DFT results

| formula | system | functional | remark | transition level above valence band of ZnO (+1/-1) [eV] | transition level above valence band of ZnO (-1/-2) [eV] |
|---|---|---|---|---|---|
| Zn vacancy near the interface of amorphous Al2O3 on ZnO(11-20) | 2.3 Å from interface 1 on the ZnO side | TASK | one site in one model; the same calculation in HSE06 missed its lab check | 0.15 | 0.45 |